Calculated properties

We ran r²SCAN on HSE06 geometries on a Cl–Ga defect pair (Cl_O–Ga_Zr) in baddeleyite (zirconium dioxide) (charge -1, spin 1/2, on the O site with 3 Zr at a mean 2.09 Å, about C1 symmetry, nucleus: Zr with 7 O at 2.03 to 2.32 Å, 3.97 Å from the atom with the most spin) (remark: not checked against measurements; this charge is never the stable one) and found that its quadrupole coupling eQVzz/h of ⁹¹Zr is -30.6 MHz.